| Crystal | Symmetry | Method | Calculated band gap [eV] |
|---|---|---|---|
| IrPb₂TlO₈ | Cmmm, no. 65 | r2SCAN | 0.00 |
| FeGeSi₃₀ | P1, no. 1 | HSE06 | 1.22 |
| Hf4GaSi3 | Pmm2 | r2SCAN | 0.00 |
| PuH₂CP₂O₆ | C2/m, no. 12 | r2SCAN+U | 1.86 |
| AuRb₆I₂Br₃ | C2/m, no. 12 | HSE06 | 3.98 |
| PaAsS₄ | C2, no. 5 | HSE06 | 2.08 |
| Nb₂N₃ | Pnma, no. 62 | HSE06 | 0.00 |
| GaCo₈Zr₃ | P3m1, no. 156 | r2SCAN | 0.00 |
| PtGeF₆ | C2/m, no. 12 | HSE06 | 3.63 |
| ordered TlCd₀.₅Zn₀.₅F₃ | P4/mmm, no. 123 | HSE06 | 5.09 |
| Sc₄GeSeS₂ | P2/m, no. 10 | HSE06 | 0.00 |
| SiAs4Te7 | P-3m1 | HSE06 | 0.33 |
| C₂₄H₄₄N₂O₄ | P1̄, no. 2 | HSE06 | 4.77 |
| ordered SrHf₀.₅Zr₀.₅P₂ | P2/m, no. 10 | HSE06 | 0.00 |
| Ag₅SiTe₆ | C2/m, no. 12 | r2SCAN+rVV10 | 0.00 |
| V₂LiK₃F₉ | C2/m, no. 12 | r2SCAN+U | 0.00 |
| Sc₈GeAs₃Se₄ | R3̄m, no. 166 | r2SCAN | 0.00 |
| Tl₂NaSbBr₆ | P2₁/c, no. 14 | r2SCAN+rVV10 | 2.88 |
| PuLi₃N₃ | I4/mmm, no. 139 | HSE06 | 1.28 |
| CoPd2O6 | P-31m | r2SCAN+U+rVV10 | 1.38 |
| Ca2MgCrN4 | Pmn21 | HSE06 | 2.64 |
| Au₃CuLa₄ | Pmm2, no. 25 | r2SCAN | 0.00 |
| CuNa₃O₃ | P4₂/mnm, no. 136 | HSE06 | 2.78 |
| MnFr₂Cl₄ | I4/mmm, no. 139 | HSE06 | 5.17 |